BiIn<sub>2</sub>SbO<sub>8</sub> in Immm | r²SCAN | formation energy referenced to the Cmmm phases of InBiO<sub>4</sub> and InSbO<sub>4</sub> 2.507 meV/atom